Computed values

According to ωB97M-V//ωB97X-D3(BJ), gaseous Ga(acac)2 (name: bis(acetylacetonato)gallium) has an energy of the relaxed cation relative to the cation at the neutral geometry of -0.45 eV and an anion energy at the rearranged equilibrium geometry minus that at the neutral geometry of -1.30 eV. At the r²SCAN level, interstitial hydrogen in amorphous indium gallium zinc oxide (In:Ga:Zn = 1:2:1) (charge -1, as a hydroxyl whose O is bonded to Ga at 1.91 Å, Ga at 2.01 Å, Zn at 2.41 Å, with the next O 2.17 Å from H) (remark: a learned potential made the glass; this method's wavenumbers just missed their lab check) shows a harmonic ν(O-H) of 3555 cm⁻¹, an O–H distance of 0.976 Å and a Q$_B$(H) of 0.61 e. At the HSE06 level, La$_{i}$ in monoclinic ZrO$_2$ (P2$_1$/c) (in the lowest form on its migration path) (remark: a rival form or path lies close; not checked against measurements) shows a lowest eigenvalue of the elastic dipole tensor in charge state +3, with the Fermi level at the VBM (positive for lattice expansion) of 33.7 eV, a middle principal elastic dipole moment at charge +3, Fermi level at VBM (sign convention: positive expands the crystal) of 44.3 eV and a P$_1$ in the +3 charge state for E$_F$ = E$_v$ (elastic dipole principal values ordered P$_1$ ≥ P$_2$ ≥ P$_3$, positive for dilatation of the crystal) of 48.8 eV. At the rev-vdW-DF2 level, the reaction CH2NH2* → CH2* + NH2* on Al-terminated Al3Ti(110) (remark: this method missed its lab check) shows an activation energy (E$_a$) relative to the adsorbed reactant state of 1.26 eV.